* monoclinic AgAsSeS (Pm, no. 6): r2SCAN meta-GGA B/G ratio 2.80, v$_l$ 3.31 km s⁻¹, S-wave velocity V$_S$ 1.63 km s⁻¹, average sound velocity 1.83 km s⁻¹, Debye temperature 193 K, minimum phonon thermal conductivity 0.46 W m-1 K-1
* tetragonal intermetallic Pd$_6$InBi (P4/mmm, no. 123): r2SCAN meta-GGA (remark: metallic, and in good metals electrons carry most of the heat) B/G ratio 2.84, v$_l$ 4.32 km s⁻¹, S-wave velocity V$_S$ 2.11 km s⁻¹, average sound velocity 2.37 km s⁻¹, Debye temperature 277 K, minimum phonon thermal conductivity 0.73 W m-1 K-1
* Sr8ZnIn2 (C2/m): r2SCAN meta-GGA (remark: metallic, and in good metals electrons carry most of the heat) B/G ratio 1.55, v$_l$ 3.05 km s⁻¹, S-wave velocity V$_S$ 1.80 km s⁻¹, average sound velocity 1.99 km s⁻¹, Debye temperature 172 K, minimum phonon thermal conductivity 0.31 W m-1 K-1
* monoclinic CeCsS$_2$F (P2$_1$/m, no. 11): r2SCAN+rVV10 B/G ratio 2.94, v$_l$ 3.18 km s⁻¹, S-wave velocity V$_S$ 1.54 km s⁻¹, average sound velocity 1.73 km s⁻¹, Debye temperature 166 K, minimum phonon thermal conductivity 0.36 W m-1 K-1
* orthorhombic thallium(I) fluoride (Pbcm, no. 57): r2SCAN+rVV10 B/G ratio 2.42, v$_l$ 1.97 km s⁻¹, S-wave velocity V$_S$ 1.02 km s⁻¹, average sound velocity 1.14 km s⁻¹, Debye temperature 124 K, minimum phonon thermal conductivity 0.30 W m-1 K-1
* rhombohedral intermetallic BaSrCuAl (R3m, no. 160): r2SCAN+rVV10 (remark: metallic, and in good metals electrons carry most of the heat) B/G ratio 3.57, v$_l$ 2.40 km s⁻¹, S-wave velocity V$_S$ 1.08 km s⁻¹, average sound velocity 1.22 km s⁻¹, Debye temperature 110 K, minimum phonon thermal conductivity 0.23 W m-1 K-1
* monoclinic lanthanum gallium silicide La$_3$Ga$_4$Si$_2$ (C2/m, no. 12): r2SCAN meta-GGA (remark: metallic, and in good metals electrons carry most of the heat) B/G ratio 1.28, v$_l$ 5.22 km s⁻¹, S-wave velocity V$_S$ 3.23 km s⁻¹, average sound velocity 3.56 km s⁻¹, Debye temperature 373 K, minimum phonon thermal conductivity 0.81 W m-1 K-1
* BaPd3Si2 (C2/m): r2SCAN meta-GGA (remark: metallic, and in good metals electrons carry most of the heat) B/G ratio 2.95, v$_l$ 4.35 km s⁻¹, S-wave velocity V$_S$ 2.10 km s⁻¹, average sound velocity 2.36 km s⁻¹, Debye temperature 263 K, minimum phonon thermal conductivity 0.67 W m-1 K-1
* NaY(SeO3)2 (Pna21): r2SCAN meta-GGA B/G ratio 1.69, v$_l$ 4.14 km s⁻¹, S-wave velocity V$_S$ 2.38 km s⁻¹, average sound velocity 2.64 km s⁻¹, Debye temperature 321 K, minimum phonon thermal conductivity 0.82 W m-1 K-1
* Ca2AlGe2 (C2/m): r2SCAN meta-GGA (remark: metallic, and in good metals electrons carry most of the heat) B/G ratio 1.75, v$_l$ 4.94 km s⁻¹, S-wave velocity V$_S$ 2.81 km s⁻¹, average sound velocity 3.13 km s⁻¹, Debye temperature 327 K, minimum phonon thermal conductivity 0.73 W m-1 K-1
* tetragonal magnesium cobalt germanide MgCo$_2$Ge$_2$ (I4/mmm, no. 139): r2SCAN meta-GGA (remark: metallic, and in good metals electrons carry most of the heat) B/G ratio 3.06, v$_l$ 5.31 km s⁻¹, S-wave velocity V$_S$ 2.53 km s⁻¹, average sound velocity 2.85 km s⁻¹, Debye temperature 346 K, minimum phonon thermal conductivity 0.96 W m-1 K-1
* tetragonal ordered Mg$_2$Sn$_{0.5}$Ge$_{0.5}$ (P4/mmm, no. 123): r2SCAN meta-GGA B/G ratio 1.20, v$_l$ 5.60 km s⁻¹, S-wave velocity V$_S$ 3.52 km s⁻¹, average sound velocity 3.87 km s⁻¹, Debye temperature 402 K, minimum phonon thermal conductivity 0.85 W m-1 K-1
* tetragonal intermetallic WPd$_{12}$In$_3$ (P4/mmm, no. 123): r2SCAN meta-GGA (remark: metallic, and in good metals electrons carry most of the heat) B/G ratio 2.62, v$_l$ 4.68 km s⁻¹, S-wave velocity V$_S$ 2.35 km s⁻¹, average sound velocity 2.64 km s⁻¹, Debye temperature 314 K, minimum phonon thermal conductivity 0.83 W m-1 K-1
* orthorhombic TmSeO$_3$Cl (Pnma, no. 62): r2SCAN meta-GGA B/G ratio 1.91, v$_l$ 3.96 km s⁻¹, S-wave velocity V$_S$ 2.20 km s⁻¹, average sound velocity 2.45 km s⁻¹, Debye temperature 279 K, minimum phonon thermal conductivity 0.68 W m-1 K-1
* tetragonal magnesium rhodium gallium silicide Mg$_2$Rh$_5$GaSi$_2$ (P4/mbm, no. 127): r2SCAN meta-GGA (remark: metallic, and in good metals electrons carry most of the heat) B/G ratio 2.76, v$_l$ 5.71 km s⁻¹, S-wave velocity V$_S$ 2.82 km s⁻¹, average sound velocity 3.17 km s⁻¹, Debye temperature 387 K, minimum phonon thermal conductivity 1.1 W m-1 K-1
* monoclinic barium zinc vanadium oxide Ba$_2$ZnV$_2$O$_8$ (P2$_1$/c, no. 14): r2SCAN meta-GGA B/G ratio 2.34, v$_l$ 4.67 km s⁻¹, S-wave velocity V$_S$ 2.44 km s⁻¹, average sound velocity 2.73 km s⁻¹, Debye temperature 328 K, minimum phonon thermal conductivity 0.86 W m-1 K-1
* hexagonal intermetallic BaAg$_4$In$_6$ (P$\bar{6}$m2, no. 187): r2SCAN meta-GGA (remark: metallic, and in good metals electrons carry most of the heat) B/G ratio 2.88, v$_l$ 3.24 km s⁻¹, S-wave velocity V$_S$ 1.58 km s⁻¹, average sound velocity 1.77 km s⁻¹, Debye temperature 183 K, minimum phonon thermal conductivity 0.43 W m-1 K-1
* tetragonal intermetallic BaRhBi$_3$ (I4mm, no. 107): r2SCAN+rVV10 (remark: metallic, and in good metals electrons carry most of the heat) B/G ratio 4.12, v$_l$ 2.92 km s⁻¹, S-wave velocity V$_S$ 1.25 km s⁻¹, average sound velocity 1.41 km s⁻¹, Debye temperature 136 K, minimum phonon thermal conductivity 0.31 W m-1 K-1
* tetragonal intermetallic ScTi$_4$In$_5$ (P4/mmm, no. 123): r2SCAN meta-GGA (remark: metallic, and in good metals electrons carry most of the heat) B/G ratio 1.56, v$_l$ 5.01 km s⁻¹, S-wave velocity V$_S$ 2.94 km s⁻¹, average sound velocity 3.26 km s⁻¹, Debye temperature 360 K, minimum phonon thermal conductivity 0.83 W m-1 K-1
* tetragonal strontium ruthenium rhodium silicide Sr$_2$RuRhSi$_2$ (P$\bar{4}$m2, no. 115): r2SCAN meta-GGA (remark: metallic, and in good metals electrons carry most of the heat) B/G ratio 1.17, v$_l$ 4.08 km s⁻¹, S-wave velocity V$_S$ 2.58 km s⁻¹, average sound velocity 2.84 km s⁻¹, Debye temperature 289 K, minimum phonon thermal conductivity 0.60 W m-1 K-1
* tetragonal intermetallic SrMg$_2$PtAu (I4mm, no. 107): r2SCAN meta-GGA (remark: metallic, and in good metals electrons carry most of the heat) B/G ratio 2.72, v$_l$ 3.54 km s⁻¹, S-wave velocity V$_S$ 1.76 km s⁻¹, average sound velocity 1.97 km s⁻¹, Debye temperature 208 K, minimum phonon thermal conductivity 0.49 W m-1 K-1
* tetragonal intermetallic HfPt$_9$Al$_2$ (P4/mmm, no. 123): r2SCAN meta-GGA (remark: metallic, and in good metals electrons carry most of the heat) B/G ratio 2.53, v$_l$ 4.56 km s⁻¹, S-wave velocity V$_S$ 2.32 km s⁻¹, average sound velocity 2.60 km s⁻¹, Debye temperature 313 K, minimum phonon thermal conductivity 0.84 W m-1 K-1
* orthorhombic intermetallic Y$_7$Zn$_3$ (Amm2, no. 38): r2SCAN meta-GGA (remark: metallic, and in good metals electrons carry most of the heat) B/G ratio 2.23, v$_l$ 3.87 km s⁻¹, S-wave velocity V$_S$ 2.05 km s⁻¹, average sound velocity 2.29 km s⁻¹, Debye temperature 228 K, minimum phonon thermal conductivity 0.50 W m-1 K-1
* monoclinic intermetallic SrMg$_3$Ga (P2$_1$/m, no. 11): r2SCAN meta-GGA (remark: metallic, and in good metals electrons carry most of the heat) B/G ratio 1.47, v$_l$ 4.78 km s⁻¹, S-wave velocity V$_S$ 2.86 km s⁻¹, average sound velocity 3.16 km s⁻¹, Debye temperature 316 K, minimum phonon thermal conductivity 0.66 W m-1 K-1